DFT results

SiSn (P63/mmc) was studied in PET-OMAD-S (machine-learned potential), where its cell volume per atom equals 22.1 Å³/atom. GeOSe (P4/nmm) (on the lattice of ZrOSe) was studied in RPBE, where its D(E) averaged from about 0.2 eV below to about 0.2 eV above E$_{F}$ equals 0.491 states/eV per atom. B$_{2}$NP (P3m1) (+3% uniaxial strain along [0001], other dimensions held) was studied in PET-OMat-S (machine-learned potential), where its frequency of the lowest Γ-point optical mode (negative values denote imaginary frequencies) equals 258.3 cm⁻¹. MgCu$_{2}$SnTe$_{4}$ (I$\bar{4}$) was studied in SCAN, where its cell volume per atom equals 29.5 Å³/atom. InAl3O6 (R-3) was studied in MACE-MPA-0+D3(BJ) (machine-learned potential), where its cell volume per atom equals 10.5 Å³/atom. Within PBE, MnPtTe$_{2}$ (Pmma) (-1% uniaxial strain along [100]) is found to have a net spin moment of 0.76 μB per atom. FeMnPtNi (Pmmm) was studied in revPBE (remark: not the ground state), where its theoretical band gap equals 0.00 eV. RuCuAl$_{4}$ (Cmmm) (-1.5% biaxial strain in the (100) plane) was studied in PBEsol, where its D(E) averaged from about 0.2 eV below to about 0.2 eV above E$_{F}$ equals 0.326 states/eV per atom, its energy relative to the unstrained structure equals 5.356 meV per atom and its mean biaxial stress (tension positive) equals -4.214 GPa. Within MACE-MPA-0 (machine-learned potential), MnZnTe$_{2}$ (P$\bar{3}$m1) is found to have a G$_{H}$ of 10.35 GPa, a VRH Young's modulus of 28.98 GPa, an elastic stiffness coefficient c$_{11}$ of 65.57 GPa, an elastic stiffness coefficient c$_{12}$ of 41.37 GPa, an elastic stiffness coefficient c$_{13}$ of 37.25 GPa and an elastic stiffness coefficient c$_{33}$ of 71.93 GPa. Al3P2As (Cm) (on the lattice of Ga3P2As) was studied in HSE06@PBE, where its theoretical band gap equals 2.52 eV. Within PBEsol, a 2D form of MoReS$_{4}$ (-1.5% biaxial strain in its plane) is found to have a D(E) averaged from about 0.2 eV below to about 0.2 eV above E$_{F}$ of 0.461 states/eV per atom, an energy relative to the unstrained structure of 5.212 meV per atom and a mean normal membrane stress (tension positive) of -1.992 N/m. Within PET-OMat-S (machine-learned potential), Cr4HfVC4 (C2/m) is found to have a frequency of the lowest Γ-point optical mode (negative values denote imaginary frequencies) of 123.5 cm⁻¹.